At the LAK on r2SCAN geometries level, Zn₂SnO₄ (P₄₁₂₂):Zr_Zn 12.5%, 3.1×10²¹ cm⁻³ (periodic array of neutral dopants, site beside 4 O, at the undoped r2SCAN lattice, site symmetry 1, no spin-orbit coupling) (remark: not checked against measurements; the host is distorted throughout the cell; another form is close in energy, and other methods may prefer it) shows a mean position above E_v of the Zr d level in the conduction band of 5.68 eV, an E_min − E_VBM for the Zr d level in the conduction band of 4.22 eV, an upper edge of the Zr d level in the conduction band relative to the VBM of 8.62 eV, a degree of filling of the Zr d-derived band lying in the conduction band of 0.0 % and a Zr weight (Zr d level in CB) of 47 %.